With r2SCAN+D3(BJ), we obtain for BaGa4 in I4/mmm a density of states within about 0.2 eV of the Fermi level of 0.235 states/eV per atom.

With r²SCAN, we obtain for Ni4InSn7 in Amm2, No. 38 a mean distance from Sn to its 15 nearest neighbours of 3.173 Å.

With GGA-PBEsol, we obtain for ZrWO4 in Cmmm, No. 65 a density of states within about 0.2 eV of the Fermi level of 0.673 states/eV per atom.

With r²SCAN, we obtain for KSrTlCl6 in P312 a mean electron mass of 0.98 electron masses.

With HSE, we obtain for Ba4CaTe5 in I4/mmm, No. 139 a calculated band gap of 2.24 eV.

With GGA-PBEsol, we obtain for InAlGa2O6 in Cm, No. 8 a mean electron mass of 0.25 electron masses.

Calculations on L12 TiPt3 (lattice parameters set to HfPt3 values) with SevenNet-0 (machine-learned potential) yield a lowest optical phonon at the zone centre (negative if imaginary) of -79.77 cm⁻¹.

Calculations on CsKAuP in P21/m, No. 11 (at 2 GPa) with GGA-PBEsol (remark: doubtful) yield a static permittivity of 12.5.